{"formula": "gaseous MoH5", "xc": "PBE0-D3(BJ)", "dipole moment [D]": 1.23, "HOMO energy [eV]": -6.95, "calculated HOMO-LUMO gap [eV]": 4.45, "zero-point energy [kJ/mol]": 89.8, "standard entropy at 298 K [J/(mol K)]": 259, "harmonic wavenumber of the strongest infrared band [cm-1]": 1890}
{"formula": "Si-terminated NiSi₂(111) with one Si atom in the surface plane replaced by Hf", "xc": "r²SCAN+rVV10 on rescaled rev-vdW-DF2 geometries", "remark": "the same calculation in rev-vdW-DF2 missed its lab check on pure metals", "substitution energy (Hf taken from solid Hf, Si returned to solid Si) [eV]": 0.47, "segregation energy (from the like site 4.6 Å deep, negative if this site is favored) [eV]": 0.20}
{"formula": "elementary step cyclo[CH(SiI₃)CHCHCHCH]* ⟶ cyclo[CH(SiI₂)CHCHCHCH]* + I* on the Ru/Si-terminated (110) facet of RuSi in the CsCl structure", "xc": "rev-vdW-DF2", "I-Si distance in the transition state (breaking bond) [Å]": 2.73, "magnitude of the transition state's imaginary frequency (rigid slab) [cm-1]": 16, "net Bader charge on the adsorbate in the transition state [e]": -0.44, "zero-point correction to the forward barrier [eV]": -0.03}
{"formula": "fcc Ir Σ11 (113)[11̄0] symmetric tilt GB with Co at the boundary", "case": "on Ir sites, solute coverage 8.16 atoms/nm²", "xc": "LDA + Landauer transport", "remark": "the same calculation in r2SCAN missed its lab check on pure metals' clean boundaries; what a magnetic solute adds depends strongly on the functional; may not be converged", "specific resistance of one spin channel alone (spin up) [fΩ m²]": 0.838, "specific resistance of one spin channel alone (spin down) [fΩ m²]": 0.706}
{"formula": "amorphous SiO2 with 4.1 OH per nm²", "case": "reaction O-H* + (O)2Al(OiPr)* → (O)3Al* + iPrOH (later ligand exchange; following O-H* + AlMe2(OiPr) → O-AlMe(OiPr)* + CH4 and then O-H* + O-AlMe(OiPr)* → (O)2Al(OiPr)* + CH4; the grafted Al is bonded to two O, one OH and one Si of the surface), 1.45 nm² cell", "xc": "r²SCAN+rVV10", "remark": "this method missed its lab check on barriers; one patch of a glass that a learned potential made", "activation barrier [eV]": 0.45, "reverse barrier (from the adsorbed products) [eV]": 0.28, "overall barrier (largest rise from any state to a later one, desorption included) [eV]": 2.49}
{"formula": "Co(CO)2 adsorbed on Co(0001)", "xc": "rev-vdW-DF2", "net Bader charge on the adsorbate [e]": -0.66, "work function change on adsorption (one adsorbate per 0.85 nm²) [eV]": 0.18, "highest harmonic wavenumber of the adsorbate [cm-1]": 1775}
{"formula": "Zr(NMe2)4 adsorbed on TiN(111), with a full layer of O in the places of the next N, and H on one O in three", "case": "coverage 0.62 per nm², reacted: ZrC8H26N4 (with H2 from the surface, on O)", "xc": "r²SCAN+rVV10", "remark": "not checked against measurements; an idealized termination; other products may be lower", "reactive adsorption energy from the gas (negative if exothermic) [eV]": -3.80}
{"formula": "In-Ga-Zn oxide (amorphous, 1:2:1 metal atomic ratio)", "case": "O atom (bonded to 1 In and 2 Ga at 1.86 to 2.24 Å), melt-quench model no. 2, without defects", "xc": "LAK on r²SCAN geometries", "remark": "such values missed their lab check; a learned potential made the glass", "quadrupole coupling C_Q of ¹⁷O [MHz]": 4.32}
{"formula": "In₂O₃ (amorphous)", "case": "In atom (bonded to 6 O; 3.39 Å from the defect) at interstitial H (charge -1; as H on metal; nearest metals In at 1.8 Å, In at 2.3 Å, In at 2.5 Å, In at 2.5 Å and In at 3.2 Å)", "xc": "DFT-r2SCAN", "remark": "such values missed their lab check, which had only other elements; a learned potential made the glass; usually not the lowest form at this charge", "quadrupole coupling C_Q of ¹¹⁵In [MHz]": -304, "field-gradient asymmetry η": 0.66}
{"formula": "Si(100)-(2×1), with one H on each dimer atom", "case": "reaction Si-H* + SiH2I2 → Si-SiH2I* + HI (ligand exchange on a hydrogen-ended surface), 1.18 nm² cell", "xc": "transition-state theory on r²SCAN+rVV10", "remark": "not checked against measurements", "log10 of the rate of crossing the barrier in s⁻¹ (from the gas at 1 Torr, per free site, 100 °C)": -15.4, "log10 of the rate of crossing the barrier in s⁻¹ (from the gas at 1 Torr, per free site, 200 °C)": -11.9, "log10 of the rate of crossing the barrier in s⁻¹ (from the gas at 1 Torr, per free site, 300 °C)": -9.6, "log10 of the rate of crossing the barrier in s⁻¹ (from the gas at 1 Torr, per free site, 400 °C)": -8.0, "log10 of the rate constant of crossing the barrier in s⁻¹ (from the adsorbed state, 100 °C)": -7.3, "log10 of the rate constant of crossing the barrier in s⁻¹ (from the adsorbed state, 200 °C)": -3.0}
{"formula": "gas-phase dissociation ZnEtBr⁻ → ZnEt⁻ + Br", "xc": "ωB97M-V//ωB97X-D3(BJ)", "remark": "not checked against measurements", "dissociation energy at 0 K [eV]": 3.55}
{"formula": "Ta(110) (clean surface)", "case": "O atom (in CH3O; bonded to C, and to 3 Ta of the surface) of reacted MeOH (split into CH3O (on Ta) and H (on Ta)), adsorbate coverage of 0.81 per nm²", "xc": "r²SCAN+rVV10", "remark": "other products may be lower", "bond length O-C [Å]": 1.45, "shortest bond length O-Ta (to the surface) [Å]": 2.17, "longest bond length O-Ta (to the surface) [Å]": 2.21, "height above the adsorbate-free surface's top heavy atom [Å]": 1.3}